LiUFe4As4 [Cmmm] | DFT-PBEsol | volume 15 Å³/atom
ZrNi3Ge2Si2 [Pm] | DFT-HSE06 | volume 14 Å³/atom
Sr2CaRuO6 [I4/m], -2.4% biaxial strain in the (001) plane | PBEsol+DMFT | computed band gap 0.0 eV
Sb2STe2 [P2/m] | r2SCAN+D4 | volume 30 Å³/atom
Zr2PtNiGe2 [R3m] | DFT-r2SCAN | bulk modulus B_0 152 GPa
C4S6 [P2_1/c], at 1.5 GPa | r2SCAN+D4 (remark: doubtful) | electron effective mass 1.10 mₑ
MnRh2SeO8 [P2/m] | DFT-HSE06 | magnetic moment per atom 0.2 μ_B/atom
NpCu4Al8 [I4/mmm], +1.5% biaxial strain in the (001) plane | DFT-r2SCAN | volume 15 Å³/atom
Ba2InBiO6 [P4/mmm], P4/mmm order with 33% unlike pairs | PBE0-1/3 (remark: doubtful: it includes the strain energy of another functional's geometry) | E − E(Fm-3m ordering) 36.14 meV per atom
ordered K2CuAs0.5Sb0.5 [Amm2], -3% uniaxial strain along [100], other dimensions held | DFT-r2SCAN (remark: doubtful) | harmonic average of the effective mass of holes over crystal directions 1.809 mₑ
Mg2ScPd9 [R-3m] | DFT-r2SCAN (remark: doubtful: it includes the strain energy of another functional's geometry) | E_form -0.4 eV per atom
CsKLiSb [P2_1/m], on the lattice of CsRbLiSb | PET-MAD-S 1.6+D3(BJ) (machine-learned potential) | bulk modulus B_0 11 GPa